Calculated properties

intermetallic Al$_3$Sc (Pm-3m, cubic), random distribution of Ir on the Al sublattice, 4% of Al sites, equivalent to 2.9 per 100 total lattice sites by DFT (PBEsol) -> root-mean-square displacement of atoms from their ideal lattice positions 0.06 angstrom, peak principal strain w.r.t. the perfect crystal of equal volume, any cell, error up to 2 percentage points 0.4 %
Al (Fm-3m), randomly placed Nb atoms on Al sites, 5.8 per 100 lattice sites by DFT (PBEsol) -> root-mean-square displacement of atoms from their ideal lattice positions 0.06 angstrom, peak principal strain w.r.t. the perfect crystal of equal volume, any cell, error up to 2 percentage points 0.7 %
titanium silicide (TiSi$_2$) (Fddd, orthorhombic), random distribution of Pd on the Ti sublattice, 9% of Ti sites, equivalent to 2.9 per 100 total lattice sites by DFT (PBEsol) -> root-mean-square displacement of atoms from their ideal lattice positions 0.05 angstrom, peak principal strain w.r.t. the perfect crystal of equal volume, any cell, error up to 2 percentage points 0.5 %
Cu (Fm-3m), randomly placed S atoms on Cu sites, 5.8 per 100 lattice sites by DFT (PBEsol) -> root-mean-square displacement of atoms from their ideal lattice positions 0.07 angstrom, peak principal strain w.r.t. the perfect crystal of equal volume, any cell, error up to 2 percentage points 0.4 %
NiSi (Pnma), randomly placed Mg atoms on Si sites, 3.1 per 100 lattice sites, or 6% of the Si sites by DFT (PBEsol) -> root-mean-square displacement of atoms from their ideal lattice positions 0.10 angstrom, peak principal strain w.r.t. the perfect crystal of equal volume, any cell, error up to 2 percentage points 1.0 %
intermetallic CuAl$_2$ (I4/mcm, tetragonal), random distribution of Sn on the Al sublattice, 18% of Al sites, equivalent to 11.9 per 100 total lattice sites by DFT (PBEsol) -> root-mean-square displacement of atoms from their ideal lattice positions 0.10 angstrom, peak principal strain w.r.t. the perfect crystal of equal volume, any cell, error up to 2 percentage points 1.3 %